Simulation summary

## monoclinic ZrO2 (P21/c), Sr on Zr's site next to a vacancy of O, charge -2, on the O site with 3 Zr at 2.05 to 2.16 Å
r2SCAN meta-GGA results
remark: such values missed their lab check, which had only other elements
initial-state Zr 3d BE shift vs. pristine bulk (one atom, 2.7 Å from defect center): -1.01 eV
initial-state Zr 3d BE shift vs. pristine bulk (one atom, 2.8 Å from defect center): -0.76 eV
initial-state Zr 3d BE shift vs. pristine bulk (one atom, 3.8 Å from defect center): -0.38 eV